First-principles data

Within GGA-PBEsol, Ni5Cu2Au2 [Immm] is found to have a formation energy from the elements of 0.06 eV/atom.
Within r²SCAN, Ag3Te [Pm-3m] is found to have an atomic volume of 20.1 Å3/atom.
A neutral Ge vacancy in SrRhGe2Si [I4mm] (25-atom cell) was studied in HSE, where its N(E) within ~0.4 eV of EF equals 0.348 states/eV per atom.
A neutral U-on-Cd antisite in UCdO4 [Cmmm] (24-atom cell) was studied in DD-PBE0 (remark: doubtful), where its theoretical widest DOS gap near the Fermi level EF equals 1.030 eV.
Within r²SCAN, 2H-VSe2 [P63/mmc] is found to have a largest atomic spin magnetic moment of 1.102 Bohr magnetons.
Within r²SCAN, a VMn2Al5(1 0 0) slab [I4/mmm] (3.8 Å film) (remark: doubtful: it includes the strain energy of another functional's geometry) is found to have a surface energy γ of 1.85 J m-2.
a Sc4CN(0 1 0) slab [C2/m] (4.9 Å film) was studied in MACE-MPA-0 (machine-learned potential), where its surface energy γ equals 1.63 J m-2.
Within r²SCAN, a bromine-for-selenium substitution in Hg2SeTe [P-4m2] (1 in 8) is found to have an energy of substitution of -0.19 eV.